Simulation summary

In experiments on AgReO4 (I41/a), the formation enthalpy is -176 kcal/mol (298 K). When AgReO4 in I4_1/amd, no. 141 is calculated with r²SCAN, the E_f is -1.37 eV atom⁻¹.